At the vdW-DF-cx level, triclinic GaAl₄N₃As₂ [P1, #1] (remark: doubtful: it includes the strain energy of another functional's geometry) shows a mixing enthalpy with respect to C2 Ga₅N₃As₂ and C2 Al₅N₃As₂ of 17.73 meV per atom.